| compound | space group | case | method | result |
|---|---|---|---|---|
| Ac2PdHg | Amm2 | - | r2SCAN | magnetic moment 0.00 μB/atom |
| dysprosium dititanate (Dy<sub>2</sub>Ti<sub>2</sub>O<sub>7</sub>) | P2<sub>1</sub> | - | r2SCAN with the gap of HSE06, with independent particles | film extinction coefficient at 193 nm 1.24; real part of the film's complex refractive index at 193 nm 2.38 |
| MgSnO<sub>2</sub>F<sub>2</sub> | Pmmm | - | HSE06 | theoretical energy band gap 3.65 eV |
| WRe<sub>2</sub>Te<sub>4</sub> | P-1 | - | r2SCAN+rVV10 | theoretical energy band gap 0.69 eV |
| Pb<sub>2</sub>SeS(10-17) surface | R-3m | - | r2SCAN+rVV10 | surface energy per unit area 0.46 J m⁻² |
| Ge4Mo3N9 | P-6m2 | - | r2SCAN | volume per atom 11.3 Å³ per atom |
| CuAu<sub>2</sub>VTe<sub>4</sub> | P-42m | - | r2SCAN | shear modulus G 16 GPa; Young's modulus E 42 GPa |
| ZrSn2O6 | C2/m | - | r2SCAN | shear modulus G 55 GPa; Young's modulus E 146 GPa |
| BaMgO2 | P3121 | (01-11) surface | r2SCAN | surface energy per unit area 1.08 J m⁻² |
| NaCa<sub>2</sub>ScO<sub>4</sub> | Cmmm | - | r2SCAN | bulk elastic modulus 119 GPa |
| MnSnGeO<sub>6</sub> | P-31c | - | r2SCAN+U | magnetic moment 0.00 μB/atom |
| Zr<sub>6</sub>RuOs<sub>2</sub>(116) surface | I4/mcm | - | r2SCAN | vacuum work function 3.89 eV |
| PrNi<sub>12</sub>B<sub>6</sub> | Cmc2<sub>1</sub> | - | r2SCAN | width of the photon-energy interval showing hyperbolic behaviour 0.00 eV; C* 7; CIELAB lightness 79; redness (a*) 0.00; b* 7; lowest of the three principal plasma energies 1.53 eV |
| Al<sub>4</sub>GeO<sub>8</sub> | P-4m2 | - | Slack's formula on r2SCAN's elastic constants | Slack-model lattice thermal conductivity κ<sub>L</sub> at 300 K 30.4 W/(m K) |
| Fe<sub>7</sub>Co<sub>2</sub> | P-3m1 | - | r2SCAN | magnetic moment 2.45 μB/atom |
| InSb<sub>2</sub>S<sub>4</sub>Cl | C2/m | - | r2SCAN+rVV10 | magnetic moment 0.00 μB/atom |